Simulation summary

| formula | case | functional | remark | result |
|---|---|---|---|---|
| α-cristobalite SiO2(101) with 4.9 single silanols per nm² | band of the O-H stretch of OH bonded to Si (one mode per cell) at the reacting site before the step O-SiMe3* + SiH(NMe2)3 → O-SiH(NMe2)2* + SiMe3(NMe2) (earlier: SiMe3(NMe2) binds at O-H and loses NMe2 as HNMe2), 1.6 nm² cell | PBEsol | not checked against measurements; rough, from few k-points | per-cell infrared absorption intensity summed over x and y in the surface plane 250 km/mol |
| NH2/H-terminated AlN(10-10) (one NH2 on each surface Al, one H on each surface N) | band of the rock of CH3 bonded to C (mixed with the rock of CH2 bonded to C and N; the lower in wavenumber of 2 such; 2 modes per cell) at the reacting site after the step N-H* + Hf(NEtMe)4 → N-Hf(NEtMe)3* + HNEtMe, 0.9 nm² surface cell | r2SCAN+rVV10 | not checked against measurements; noisy force constants; the product may have lower forms | IR intensity per cell from the dynamic dipole normal to the surface 2.0 km/mol |
| (0001)-oriented β-Si3N4 with 6.0 NH2 and 6.0 NH surface species per nm² | band of the N-H stretch of hydrogen-bonded NH2 bonded to Hf and Si (one mode per cell) at the reacting site before the step N-HfCl3* + NH3 → N-HfCl2(NH2)* + HCl (earlier: HfCl4 binds at N-H and loses Cl as HCl), 1.5 nm² surface cell | r2SCAN+rVV10 | not checked against measurements | IR intensity per cell from the dynamic dipole normal to the surface 30 km/mol |
| Si(001)-2×1 with adsorbed H on all spectator sites | band of the bend of GeH bonded to Ge and two Si (2 modes per cell) at the reacting site after the step AsH3(g) → AsH2* + H* (at the two atoms of one dimer (bare Ge and bare Ge)), 2.4 nm² surface cell | PBEsol | not checked against measurements; the product may have lower forms | IR intensity per cell from the dynamic dipole normal to the surface 0.2 km/mol |
| amorphous InGaZnO4 slab bearing 6.9 OH per square nanometer of surface | band of the antisymmetric Zn-O stretch of O bonded to Hf and two Zn (one mode per cell) at the reacting site before the step O-HfCl3* + H2O → O-HfCl2(OH)* + HCl (earlier: HfCl4 binds at O-H and loses Cl as HCl), 1.2 nm² surface cell | r2SCAN+rVV10 | not checked against measurements; one small patch, and a learned potential made the glass; other bonds also changed, which the equation doesn't show | IR intensity per cell from the dynamic dipole normal to the surface 1.5 km/mol |
| p(2×2) asymmetric-dimer phase of bare Ge(100) | band of the Ge-Si stretch of Si bonded to three C and Ge (mixed with the motion of the slab's own bonds; one mode per cell) at the reacting site after the step SiMe3(NMe2) → SiMe3* + NMe2*, 1.3 nm² surface cell | rev-vdW-DF2 | not checked against measurements; the product may have lower forms | IR intensity per cell from the dynamic dipole normal to the surface 1.5 km/mol |
| hydroxylated α-Al2O3(0001), with 15.3 bridging OH per nm² | band of the torsion of CH3 bonded to Al (one mode per cell) at the reacting site after the step O-SiMe3* + Al2Me6 → O-Al2Me5* + SiMe4 (earlier: SiMe3(NMe2) binds at O-H and loses NMe2 as HNMe2), 1.4 nm² cell | PBEsol | not checked against measurements; the product may have lower forms; less sure, as it couples to atoms that were held; rough, from few k-points | per-cell infrared absorption intensity summed over x and y in the surface plane 3.7 km/mol |
| clean Ir(111) surface | band of the scissor of CH2 bonded to C and Zn (one mode per cell) at the reacting site after the step ZnEt2 → ZnEt* + Et*, 1.0 nm² surface cell | rev-vdW-DF2 | not checked against measurements; the product may have lower forms | IR intensity per cell from the dynamic dipole normal to the surface 0.7 km/mol |
| aminated monoclinic-phase HfO2(001) surface with 3.8 nm⁻² bridging NH2 plus 3.8 nm⁻² bridging OH | band of the antisymmetric Si-C stretch of CH3 bonded to Si (mixed with the rock of CH3 bonded to Si; 2 modes per cell) at the reacting site after the step N-H* + SiMe3(NMe2) → N-SiMe3* + HNMe2, 1.1 nm² surface cell | PBEsol | not checked against measurements; the product may have lower forms | IR intensity per cell from the dynamic dipole normal to the surface 0.0 km/mol |
| clean Mo(110) surface | band of the C-H stretch of CH3 bonded to C (the higher in wavenumber of 2 such; 2 modes per cell) at the reacting site after the step SiH3(NiPr2) → SiH3* + NiPr2*, 1.1 nm² surface cell | PBEsol | not checked against measurements; the product may have lower forms | IR intensity per cell from the dynamic dipole normal to the surface 15 km/mol |
| clean Ru(0001) surface | band of the Ru-W stretch of W bonded to four F and three Ru (mixed with the Ru-F stretch of F bonded to Ru and W; one mode per cell) at the reacting site after the step WF5* → WF4* + F* (earlier: WF6 dissociates at its bond to F), 1.0 nm² surface cell | PBEsol | not checked against measurements; the product may have lower forms | IR intensity per cell from the dynamic dipole normal to the surface 7.7 km/mol |
| TiN(111) slab with a full monolayer of NH at the lattice sites of the next N layer | band of the N-H stretch of NH bonded to three Ti (7 modes per cell) at the reacting site before the step N-H* + MoO2Cl2 → N-MoO2Cl* + HCl, 0.9 nm² surface cell | r2SCAN+rVV10 | not checked against measurements; an idealized termination | IR intensity per cell from the dynamic dipole normal to the surface 3.3 km/mol |
| H-terminated Si0.5Ge0.5(100)-(2×1) (one H per dimer atom) | band of the bend of SiH bonded to three Ge (2 modes per cell) at the reacting site before the step Si-H* + Hf(NEtMe)4 → Si-Hf(NEtMe)3* + HNEtMe, 1.2 nm² surface cell | r2SCAN+rVV10 | not checked against measurements; one random arrangement of the alloy | IR intensity per cell from the dynamic dipole normal to the surface 0.2 km/mol |
| clean Rh(111) surface | band of the Rh-N stretch of NH2 bonded to N and Rh (mixed with the skeletal bend at NH bonded to N and two Rh; one mode per cell) at the reacting site after the step N2H4 → NHNH2* + H* (N2H4 dissociates at a bond to H), 1.0 nm² surface cell | r2SCAN+rVV10 | not checked against measurements; the product may have lower forms | IR intensity per cell from the dynamic dipole normal to the surface 0.1 km/mol |